Computed values

We ran rev-vdW-DF2 on 1T-TiSe$_{2}$ and found that its electronic DOS in a window of about ±0.2 eV centered on the Fermi energy is 0.336 states/eV per atom and its Fermi-surface average of v$_{F}$ is 3.751 10⁵ m/s.
When PdS (space group No. 194) is calculated with DFT-PBEsol, the electronic DOS in a window of about ±0.2 eV centered on the Fermi energy is 0.493 states/eV per atom and the Fermi-surface average of v$_{F}$ is 3.797 10⁵ m/s.
We ran DFT-PBEsol on ZrBr$_{2}$ (space group No. 225) and found that its electronic DOS in a window of about ±0.2 eV centered on the Fermi energy is 1.938 states/eV per atom, its Fermi-surface average of v$_{F}$ is 1.677 10⁵ m/s, its Drude plasma energy ħω_p averaged over directions is 2.714 eV and its mean ρ$_{0}$ × λ over crystal directions is 12.91 10⁻¹⁶ Ω m².
When HfTiSi$_{2}$ (space group No. 11) is calculated with DFT (LDA), the electronic DOS in a window of about ±0.2 eV centered on the Fermi energy is 0.294 states/eV per atom.
We ran DFT-r2SCAN on CrTiHfN$_{3}$ (space group No. 156) and found that its electronic DOS in a window of about ±0.2 eV centered on the Fermi energy is 0.336 states/eV per atom, its spin polarisation near the Fermi level is -5.07 % and its maximum local spin moment is 2.486 μ_B.
When YPdSn (space group No. 216) is calculated with DFT (LDA), the electronic DOS in a window of about ±0.2 eV centered on the Fermi energy is 1.204 states/eV per atom, the Fermi-surface average of v$_{F}$ is 2.629 10⁵ m/s, the isotropic shear modulus μ (Hill approximation) is 30.16 GPa, the Hill-averaged Young's modulus is 82.20 GPa, the elastic constant C$_{11}$ is 157.4 GPa and the elastic constant C$_{12}$ is 71.27 GPa.
We ran RPBE on Hf$_{2}$ZrTiSi$_{4}$ (space group No. 25) and found that its electronic DOS in a window of about ±0.2 eV centered on the Fermi energy is 0.421 states/eV per atom.
We ran PBE+rVV10L on WTiSe$_{2}$Te$_{2}$ (space group No. 187) (+1.5% biaxial strain in the (0001) plane) (remark: doubtful: the average over energy may be far from the value at the Fermi level itself, and can even change the other way) and found that its electronic DOS in a window of about ±0.2 eV centered on the Fermi energy is 0.511 states/eV per atom.
When InAlNSb (space group No. 25) is calculated with DFT-PBEsol, the electronic DOS in a window of about ±0.2 eV centered on the Fermi energy is 0.289 states/eV per atom, the isotropic shear modulus μ (Hill approximation) is 26.42 GPa and the Hill-averaged Young's modulus is 71.16 GPa.
We ran DFT (LDA) on Zr5CN4 (space group C2/m) and found that its electronic DOS in a window of about ±0.2 eV centered on the Fermi energy is 0.300 states/eV per atom.
We ran GFN1-xTB (tight binding) on a two-dimensional (2D) nanosheet of NbWSe$_{3}$S (+3.2% biaxial strain in its plane) and found that its electronic DOS in a window of about ±0.2 eV centered on the Fermi energy is 0.833 states/eV per atom, its elastic strain energy is 16.23 meV per atom and its average in-plane stress σ$_{2D}$ (+ tensile, − compressive) is 2.397 N/m.
We ran DFT-PBE on A15 V$_{3}$Ga (spins alternating (111) planes) and found that its electronic DOS in a window of about ±0.2 eV centered on the Fermi energy is 1.923 states/eV per atom, its maximum local spin moment is 0.000 μ_B and its ΔE with respect to the FM-initialized state is 1.11 meV per V atom.